DFT results

DFT (PBEsol) gives MgSiTe4Tl2(100) (space group #121) (8.3-Å-thick slab) an electron affinity (EA) of 4.5 eV. DFT (r2SCAN) gives the (100) surface of Ga2Sn2Bi (space group P4/mbm) (8.5 Å film) a mean nearest-neighbour (NN) spacing of 2.897 Å, a slab thickness d between the centres of the outermost atoms of 7.231 Å and a closest atom–atom distance of 2.828 Å. hybrid DFT (HSE06) gives O8SeSrV2 (space group #12) a median energy of optical transitions of 6.827 eV. r²SCAN+D3(BJ)+SOC gives Ti2SbTe2 (space group R-3m) a near-Fermi-level density of states (DOS, window half-width ≈ 0.4 eV) of 0.753 states/eV per atom.